First-principles data

AgLiH4N2 [Fdd2]; DFT (PBEsol); highest zone-centre vibration of the computed cell: 3400 cm⁻¹
Cs2NaTaS4 [Fddd]; MACE-MPA-0 (machine-learned potential); highest zone-centre vibration of the computed cell: 418.4 cm⁻¹
SiGe [Cmc21]; DFT (PBEsol); highest zone-centre vibration of the computed cell: 405.1 cm⁻¹
NaAg₂Al₃O₆ [C2/m]; MACE-MPA-0 (machine-learned potential); highest zone-centre vibration of the computed cell: 583.9 cm⁻¹
Tl₂ScAlF₈ [I4/mmm]; SevenNet-0 (machine-learned potential); highest zone-centre vibration of the computed cell: 619.6 cm⁻¹
Cs₂AgBiI₆ double perovskite; DFT (PBEsol); highest zone-centre vibration of the computed cell: 132.0 cm⁻¹
B4Sb3P [P-43m]; PET-OMat-S+D3(BJ) (machine-learned potential); highest zone-centre vibration of the computed cell: 683.4 cm⁻¹; energy of mixing from BP and BSb in the F-43m structure: 88.65 meV/atom
Mg₂AlInP₂O₁₀ [P2₁]; DFT (PBEsol); highest zone-centre vibration of the computed cell: 1114 cm⁻¹
Zn₃CdTe₄ [P-43m]; DFT-LDA; highest zone-centre vibration of the computed cell: 184.6 cm⁻¹; energy of mixing from CdTe and ZnTe in the F-43m structure: 10.03 meV/atom
ScAlN₂ [Cm]; DFT (PBE); highest zone-centre vibration of the computed cell: 708.4 cm⁻¹
Si₃Ge [P-4m2]; DFT (PBE); highest zone-centre vibration of the computed cell: 478.0 cm⁻¹; energy of mixing from Ge and Si in the Fd-3m structure: 17.95 meV/atom
Si₃Ge₅ [P-43m]; DFT (r2SCAN); highest zone-centre vibration of the computed cell: 411.6 cm⁻¹; energy of mixing from Si and Ge in the Fd-3m structure: 17.59 meV/atom
Ge3SnSi2N8 [R-3m]; DFT (r2SCAN); highest zone-centre vibration of the computed cell: 864.0 cm⁻¹; energy of mixing from Ge3Si3N8 and Ge3Sn3N8 in the R-3m structure: 81.70 meV/atom
Si₇Ge [P-43m]; AM05; highest zone-centre vibration of the computed cell: 505.7 cm⁻¹; energy of mixing from Ge and Si in the Fd-3m structure: 6.028 meV/atom
Pb₂SeS [P4/mmm]; DFT (PBE); highest zone-centre vibration of the computed cell: 94.98 cm⁻¹
ZrPbSi₃Ge₅ [Imm2]; MACE-MPA-0 (machine-learned potential); highest zone-centre vibration of the computed cell: 311.9 cm⁻¹
Ba₂SrHfTi₂O₉ [Cmmm]; MACE-MPA-0 (machine-learned potential); highest zone-centre vibration of the computed cell: 783.8 cm⁻¹
Cd₄Se₃S [P-43m]; Stillinger-Weber (force field); highest zone-centre vibration of the computed cell: 344.4 cm⁻¹; energy of mixing from CdS and CdSe in the F-43m structure: 3.546 meV/atom
CsKH₂F₄ [I422]; PBE+D3; highest zone-centre vibration of the computed cell: 1698 cm⁻¹
zinc-blende HgSe; DFT (PBEsol); highest zone-centre vibration of the computed cell: 166.2 cm⁻¹
Pt₂SiGe [Pmc2₁]; PET-OMat-S (machine-learned potential); highest zone-centre vibration of the computed cell: 369.8 cm⁻¹; energy of mixing from PtSi and PtGe in the Pnma structure: 17.75 meV/atom
Sc2O2Se [I4/mmm]; DFT (PBEsol); highest zone-centre vibration of the computed cell: 678.9 cm⁻¹
TiSi₂O₆ [C2]; PET-OMat-S (machine-learned potential); highest zone-centre vibration of the computed cell: 1096 cm⁻¹; energy of mixing from SiO2 and TiO2 in the P3121 structure: 4.308 meV/atom
Au₃Ga₃Sb₂ [Pmm2]; PET-OMAD-S (machine-learned potential); highest zone-centre vibration of the computed cell: 207.3 cm⁻¹
LiAgS [P42/mmc]; DFT (PBEsol); highest zone-centre vibration of the computed cell: 373.8 cm⁻¹
AlSb [F-43m]; LAK; highest zone-centre vibration of the computed cell: 339.2 cm⁻¹
WZ AlAs; GFN1-xTB (tight binding); highest zone-centre vibration of the computed cell: 343.3 cm⁻¹
rock-salt LiCl [Fm-3m]; DFT (r2SCAN); highest zone-centre vibration of the computed cell: 237.6 cm⁻¹
BaPbSn2O6 [I-42m]; SevenNet-0 (machine-learned potential); highest zone-centre vibration of the computed cell: 697.0 cm⁻¹
BaSrZrTiO₆ [Pmm2]; DFT (PBE); highest zone-centre vibration of the computed cell: 747.8 cm⁻¹
trigonal Se [P3₁21]; r2SCAN+D3(BJ); highest zone-centre vibration of the computed cell: 252.0 cm⁻¹
Tl2Ga2Te3Se [Fmm2]; SevenNet-l3i5 (machine-learned potential); highest zone-centre vibration of the computed cell: 227.1 cm⁻¹; energy of mixing from TlGaTe2 and TlGaSe2 in the I4/mcm structure: 3.396 meV/atom